compound & space group & case & functional & remark & result & lab value \\
\hline
Sc2Hf3N4 & P-3m1 & - & r2SCAN meta-GGA & - & unit-cell parameter a 3.200 Å; cell parameter along the c axis 12.96 Å; theoretical density 9.845 g/cm^3; mean nearest-neighbour distance 2.237 Å; shortest nearest-neighbor distance 2.229 Å & - \\
SnCo$_2$Mn$_4$Si & P$\bar{4}$m2, no. 115 & - & DFT (PBEsol) & doubtful & unit-cell parameter a 4.008 Å; cell parameter along the c axis 5.869 Å; theoretical density 8.530 g/cm^3; mean nearest-neighbour distance 2.442 Å; average distance between Mn and its 8 nearest neighbours 2.487 Å & - \\
La6CoZn2 & P-62m & - & r2SCAN meta-GGA & - & unit-cell parameter a 8.787 Å; cell parameter along the c axis 3.814 Å & - \\
chalcopyrite ZnGeAs$_2$ & - & Ga replacing Ge, 1 out of 10 & r2SCAN meta-GGA & - & unit-cell parameter a 5.666 Å; cell parameter along the c axis 11.20 Å; average distance from the dopant site to its 4 nearest neighbors 2.441 Å; ΔV$_{atom}$/V$_{atom}$ -0.173 % & - \\
Cu$_3$Ag$_2$Co & P$\bar{3}$m1, no. 164 & - & DFT (PBEsol) & - & unit-cell parameter a 2.661 Å; cell parameter along the c axis 12.84 Å; theoretical density 9.813 g/cm^3; mean nearest-neighbour distance 2.572 Å; shortest nearest-neighbor distance 2.483 Å & - \\
Fe$_2$Si & P$\bar{3}$m1, no. 164 & Ga replacing Si, 1 out of 12 & DFT (PBEsol) & - & unit-cell parameter a 3.892 Å; cell parameter along the c axis 4.783 Å; average distance from the dopant site to its 8 nearest neighbors 2.431 Å; ΔV$_{atom}$/V$_{atom}$ 0.609 % & - \\
HgCdSeTe & P1, no. 1 & Cu replacing Hg (site 2 of 3), 1 out of 9 & r2SCAN meta-GGA & - & unit-cell parameter a 4.475 Å; cell parameter along the b axis 8.955 Å; cell parameter along the c axis 9.946 Å; average distance from the dopant site to its 4 nearest neighbors 2.476 Å; ΔV$_{atom}$/V$_{atom}$ -2.239 % & - \\
Ge2Bi2Te5 & R3m & - & r2SCAN+rVV10 & - & unit-cell parameter a 4.261 Å; cell parameter along the c axis 54.35 Å & - \\
PbSe$_3$ & Pnma, no. 62 & - & r2SCAN meta-GGA & - & unit-cell parameter a 8.925 Å; cell parameter along the b axis 7.541 Å; cell parameter along the c axis 7.088 Å & - \\
NiCo$_2$FeB$_4$ & Pm, no. 6 & Ga replacing B (site 3 of 4), 1 out of 16 & r2SCAN meta-GGA & - & unit-cell parameter a 3.936 Å; cell parameter along the b axis 3.109 Å; cell parameter along the c axis 5.194 Å; average distance from the dopant site to its 9 nearest neighbors 2.220 Å; ΔV$_{atom}$/V$_{atom}$ 4.093 % & - \\
NbSe2ICl & P-1 & Br substituting for Cl, 1 in 6 & r2SCAN+D3(BJ) & - & unit-cell parameter a 6.645 Å; cell parameter along the b axis 6.807 Å; cell parameter along the c axis 7.352 Å; average distance from the dopant site to its 2 nearest neighbors 2.746 Å; ΔV$_{atom}$/V$_{atom}$ 0.939 % & - \\
ZnPbSeTe & P3m1, no. 156 & - & HSE06+D3 & - & unit-cell parameter a 4.200 Å; cell parameter along the c axis 16.83 Å; theoretical density 6.189 g/cm^3; mean nearest-neighbour distance 2.680 Å; mean layer spacing 8.414 Å & - \\
CuSrGe & P2$_1$3, no. 198 & - & r2SCAN meta-GGA & - & unit-cell parameter a 6.524 Å & - \\
Au$_2$YSi$_2$ & I4/mmm, no. 139 & As replacing Si, 1 out of 10 & r2SCAN meta-GGA & - & unit-cell parameter a 4.263 Å; cell parameter along the c axis 10.27 Å; average distance from the dopant site to its 5 nearest neighbors 2.730 Å; ΔV$_{atom}$/V$_{atom}$ 1.470 % & - \\
Al$_8$PAs$_3$Sb$_4$ & R3m, no. 160 & Te replacing Sb (site 3 of 4), x_Te = 8.33% & r2SCAN meta-GGA & - & unit-cell parameter a 4.168 Å; cell parameter along the c axis 82.26 Å; average distance from the dopant site to its 4 nearest neighbors 2.707 Å; ΔV$_{atom}$/V$_{atom}$ -0.011 % & - \\
rock-salt CdTe & Fm-3m & - & r2SCAN meta-GGA & - & unit-cell parameter a 6.087 Å; theoretical density 7.070 g/cm^3; mean nearest-neighbour distance 3.043 Å; average distance between Cd and its 6 nearest neighbours 3.043 Å & CdTe (zinc blende, F-43m): density 5.8 g/cm³ \\